Simulation summary

| Crystal | Symmetry | Case | Functional | Result |
|---|---|---|---|---|
| tetragonal Ni$_{8}$CuRhAl$_{10}$ | I4/mmm, tetragonal | - | r2SCAN meta-GGA | ΔE$_{f}$ -0.70 eV per atom |
| YMn4Al8 | I4/mmm | neutral Mn vacancy, 26-atom cell | DFT (PBEsol) | DOS within ~0.4 eV of E$_{F}$ 0.719 states/eV per atom |
| (100)-oriented tetragonal TaAsO$_{5}$ surface | P4/n, tetragonal | thickness t = 16.6 Å | HSE06 hybrid DFT | EA 4.56 eV |
| (11$\bar{2}$0)-oriented trigonal Ag$_{4}$CuIn surface | P3m1, trigonal | thickness t = 7.3 Å | MACE-MPA-0 (machine-learned potential) | γ$_{surf}$ 0.53 J/m2 |
| cubic ordered Hf$_{0.5}$Ti$_{0.5}$F$_{3}$ | Fm$\bar{3}$m, cubic | Cl substitutional on F ($\mathrm{Cl_{F}}$), 1 in every 24 substituted | HISS | net spin magnetisation per cell 8 μB; highest spin magnetic moment among all atomic sites 1.538 μB |
| monoclinic ordered Mg$_{0.2}$Cd$_{0.4}$Hg$_{0.4}$Te | Cm, monoclinic | Ga substitutional on Hg ($\mathrm{Ga_{Hg}}$) (site 1 of 2), 1 in every 6 substituted | HSE06 hybrid DFT | calculated width of the largest electronic gap close to E$_{F}$ 0.982 eV; calculated HOMO-LUMO gap 0.000 eV |
| tetragonal Ni$_{5}$AlSe$_{2}$ | I4/mmm, tetragonal | freestanding sheet, 1 monolayer | vdW-DF3-opt1 | calculated E$_{g}$ 0.00 eV |
| TiSi2C3 | Imm2 | (100) surface, 9.4 Å film | mTASK | EA 2.96 eV |